DFT results

formula & system & theory & remark & P 2p core-level binding energy shift relative to substitutional P on the Si site in charge state +1 [eV] & initial-state contribution to the P 2p core-level shift relative to substitutional P on the Si site in charge state +1 [eV] & final-state contribution to the P 2p core-level shift relative to P on the Si site in charge state +1 [eV] \\
\hline
4H-silicon carbide & complex formed by a Ti atom occupying a Si lattice site and a P atom occupying a C lattice site, 4H polytype, charge +1, on the C site with 4 Si at 1.89 Å and the Si site with 4 C at 1.88 to 1.89 Å, atom: P with 3 Si at 2.16 Å and 1 Ti at 2.39 Å, part of the defect & r²SCAN ΔSCF & such values missed their lab check, which had only other elements & -3.46 & -3.27 & -0.19 \\